Simulation summary

Calculations on the aqueous oxidation of the Si-H bond of Si-H at a corner of a ten-atom cage cut from silicon and capped with H, as on a (111) face (a cluster model of silicon) by peracetic acid (3 further explicit waters, etchant at 1 mol/L, one-step oxidation) with ωB97M-V/C-PCM//B3LYP-D4 (remark: this method missed its lab check; the change with temperature is unreliable; B3LYP-D4 and ωB97M-V disagree, so the saddle may be misplaced; probably too high, as this functional overestimates saddles with a long O-O bond) yield a log₁₀(k_TST/s⁻¹) per bond (80 °C, [etchant] = 1 M) of -10.2.

With PBE0-D3(BJ)/SMD//B3LYP-D4, we obtain for the HF-aided breaking of the Si-Br bond of SiH3-Br by H2O under aqueous conditions (3 additional explicit H₂O, etchant at 1 mol L⁻¹, associative reaction path) (remark: this method missed its lab check; the change with temperature is unreliable; rough, as its top isn't a saddle) a log₁₀(k_TST/s⁻¹) per bond (80 °C, [etchant] = 1 M) of 7.3.